harmonic transition-state theory on optB88-vdW//rev-vdW-DF2 run on the reaction CH3C* → CH3* + C* on Al/Sc-terminated Al3Sc(111) (remark: the same calculation in rev-vdW-DF2 missed its lab check on barriers; an adsorbed atom has sunk below the surface) finished: common logarithm of the rate constant of the back reaction in s⁻¹ per site, at 300 °C and unit coverages = -5.0
harmonic transition-state theory on RPBE//rev-vdW-DF2 run on fragmentation of surface-bound Mo(NH3)(PF3) into surface-bound Mo(PF3) and NH3 on the (001) face of beta-Mo2N terminated by molybdenum and nitrogen (remark: the program warned about an electronic state) finished: common logarithm of the rate constant of the back reaction in s⁻¹ per site, at 300 °C and unit coverages = 8.8